Calculated properties

With rev-vdW-DF2//r2SCAN+rVV10, we obtain for the reaction OH* + EtOH → OEt* + H2O (EtOH = ethanol) on β-Si3N4(0001) with mixed OH/NH termination (6.0 and 6.0 groups per nm², respectively) (1.50 nm² periodic slab model) (remark: r2SCAN+rVV10 missed its lab check on barriers; the slab has a lower form) a barrier height measured from the adsorbed state of 2.10 eV and an E_TS relative to the separated reactants of 1.37 eV. Calculations on the reaction O-H* + BBr3 → O-BBr2* + HBr (first ligand exchange) on low-cristobalite SiO2(101) with 4.9 single silanol groups per square nanometre (1.63 nm² simulation cell) with r2SCAN+rVV10 (remark: this method missed its lab check on barriers) yield a ΔE‡ (from the adsorbed state) of 0.32 eV, an E_TS relative to separated reactants of -0.49 eV, an energy barrier of the reverse surface reaction, from adsorbed products of 0.65 eV and a maximum uphill energy along the full pathway through desorption, from any state to any later one of 0.42 eV. With rev-vdW-DF2//r2SCAN+rVV10, we obtain for the etch step F(g) → F (on its neighbour Si), with the surface's Si-Si parted (the first reaction of F• near the Si-Si back bond of (*Si)2SiCl2; once the site has reacted with 1 Cl2) on (111) surface of silicon with one Cl atop every top-layer Si atom (in-plane supercell area: 1.15 nm2) (remark: r2SCAN+rVV10 missed its lab check on barriers; a barrierless path may exist; an adsorbed atom starts beneath the surface; another bond may react more easily; includes the strain of a crowded layer; its electronic state is in doubt; semilocal DFT tends to lower or remove radicals' barriers; the etchant has already bound at the start; the saddle may be that of another motion) an activation barrier relative to the initial state of 0.50 eV and a transition state energy with respect to the separated reactants of -2.70 eV. With RPBE//r2SCAN+rVV10, we obtain for the reaction CH3* + H* → CH4(g) (recombinative desorption) at neighbouring atoms of two dimers in one row (Ge-CH3 and Ge-H) on otherwise hydrogen-covered silicon (001)-(2×1) surface (2.36 nm² simulation cell) (remark: r2SCAN+rVV10 missed its lab check on barriers; a state with two lone dangling bonds may have a lower, spin-polarized form) an activation barrier from the start of the path of 2.33 eV and an energy barrier of the reverse surface reaction, from adsorbed products of 1.34 eV. Calculations on the reaction thiophene → C4H3S* + H* (by C-H scission, on the surface's metal atoms) on clean TiN(100) surface (1.16 nm² periodic slab model) with rev-vdW-DF2//r2SCAN+rVV10 (remark: r2SCAN+rVV10 missed its lab check on barriers) yield a barrier height measured from the adsorbed state of 1.71 eV and an E_TS relative to the separated reactants of 0.80 eV. With rev-vdW-DF2//r2SCAN+rVV10, we obtain for the ligand transfer F* + Hacac → acac* + HF, which hands acac to a top Al atom (originally bonded to 2 O and 2 F) on fluorine-passivated α-Al2O3(0001) with 10.2 fluorine atoms per nm² (in-plane supercell area: 1.37 nm2) (remark: r2SCAN+rVV10 missed its lab check on barriers; the starting site has a lower form) a barrier height measured from the adsorbed state of 0.73 eV, a transition state energy with respect to the separated reactants of -0.86 eV and a transition-state energy relative to the adsorbed products of 0.61 eV. With RPBE//r2SCAN+rVV10, we obtain for the etch step CF4(g) → CF3 (on 1 Ir) + F (on 1 Ir) (CF4 breaking its C-F bond) on adsorbate-free Ir(111) (in-plane supercell area: 1.02 nm2) (remark: not checked against measurements) a barrier height measured from the adsorbed state of 2.21 eV, a transition state energy with respect to the separated reactants of 2.39 eV, a barrier height for the reverse reaction of 1.67 eV and a largest cumulative energy rise between any state and a later one on the reaction pathway of 2.39 eV. Calculations on the reaction O-H* + Hf(OtBu)4 → O-Hf(OtBu)3* + tBuOH (Hf(OtBu)4 = tetrakis(tert-butoxo)hafnium) at a full inhibitor layer of acetic acid (bound by AcOH + OH* → C2H3O2* + H2O; 6.7 per nm²), less one molecule per cell, on a-HfO2 with an OH site density of 6.7 sites/nm² (1.19 nm² periodic slab model) with rev-vdW-DF2//r2SCAN+rVV10 (remark: not checked against measurements; a higher saddle may lie on the way; a surface atom is drawn up, over an unknown barrier; an unconfirmed saddle; crowded by its periodic images; one patch of a glass that a learned potential made) yield a barrier height measured from the adsorbed state of 1.33 eV. Calculations on the reaction SiMe3Cl → C3H8ClSi* + H* (by C-H scission; SiMe3Cl = chlorotrimethylsilane) on bare ruthenium(0001) (1.01 nm² periodic slab model) with RPBE//r2SCAN+rVV10 (remark: r2SCAN+rVV10 missed its lab check on barriers) yield a barrier height measured from the adsorbed state of 0.97 eV and an E_TS relative to the separated reactants of 1.31 eV. Calculations on the reaction Si-N + H2 → Si-H + H-N of one molecule with one Si-N bond in amorphous SiOCN network in which 11% of the atoms are hydrogen (simulation cell Si40O40N18C10H14) (at the bond with the most stable TS found) with PBE0-D3(BJ) on r2SCAN+rVV10 geometries (remark: barely checked against measurements; the glass is a bond-switching model; probably about 0.2 eV too low, to judge by coupled cluster on molecules) yield a transition-state energy above the molecule's lowest state beside the bond of 1.88 eV. Calculations on the reaction GeCl4(g) → GeCl3* + Cl* (dissociative adsorption) at two bonded surface atoms (bare Ge and bare Ge) on H/Ge(110) surface, H-covered everywhere but the reaction site (1.36 nm² simulation cell) with rev-vdW-DF2//r2SCAN+rVV10 (remark: r2SCAN+rVV10 missed its lab check on barriers) yield a ΔE‡ (from the adsorbed state) of 0.25 eV, an E_TS relative to separated reactants of -0.10 eV, a reverse activation barrier E_a(rev) of 1.84 eV and a max(E_j − E_i) over all states i and later states j of the reaction path of 0.25 eV. With rev-vdW-DF2//r2SCAN+rVV10, we obtain for the reaction O-SiH2I* + H2O → O-SiH2(OH)* + HI (co-reactant's ligand exchange; following O-H* + SiH2I2 → O-SiH2I* + HI; the grafted Si is bonded to one O of the surface) on amorphous InGaZnO4 surface bearing 6.9 OH groups per nm² (1.16 nm² simulation cell) (remark: r2SCAN+rVV10 missed its lab check on barriers; a higher saddle may lie on the way; a lower path may exist; one patch of a glass that a learned potential made) an E_a from an intermediate of 0.94 eV, an E_TS relative to separated reactants of -0.04 eV, an E_b,rev from an intermediate state of 1.39 eV and a maximum uphill energy along the full pathway through desorption, from any state to any later one of 1.37 eV. With r2SCAN+rVV10, we obtain for the reaction NH3 → NH2* + H* (dissociative adsorption) on O-precovered Mo(110) (0.5 ML, 3-fold hollows, 2×1 overlayer) (1.12 nm² simulation cell) (remark: this method missed its lab check on barriers) a ΔE‡ (from the adsorbed state) of 1.00 eV, an E_TS relative to separated reactants of -0.19 eV and a reverse activation barrier E_a(rev) of 0.66 eV. With HSE06-D3(BJ)//r2SCAN+rVV10, we obtain for the reaction CH3* + H* → CH4(g) (recombinative desorption) at two neighbouring top atoms (Ga-CH3 and Ga-H) on H-passivated GaN(0001), except at the reaction site (θ(H) = 3/4, in-plane cell area 1.05 nm²) (remark: r2SCAN+rVV10 missed its lab check on barriers) an E_act of 2.63 eV and an energy barrier of the reverse surface reaction, from adsorbed products of 0.55 eV. Calculations on the reaction Mo(C6H6)2 → Mo(C6H6)* + C6H6* on bare tungsten(110) (1.13 nm² periodic slab model) with r2SCAN+rVV10 (remark: this method missed its lab check on barriers; a higher saddle may lie on the way; crowded by its periodic images; the adsorbed molecule has a nearly broken bond) yield a barrier height measured from the adsorbed state of 1.54 eV.